{"formula": "Ag2CdSiS3Se", "sg": "Cm", "case": "I on the Se site, 1 in every 4 substituted", "xc": "HSE", "calculated widest gap near the Fermi level [eV]": 1.592, "calculated gap between filled and empty levels [eV]": 0.000}
{"formula": "CsTe", "sg": "Pbam", "case": "Ba on the Cs site, x_Ba = 25%", "xc": "B1WC", "calculated widest gap near the Fermi level [eV]": 0.917, "calculated gap between filled and empty levels [eV]": 0.917, "net spin moment of the cell [μB]": 1, "largest spin moment on one atom [μB]": 0.308}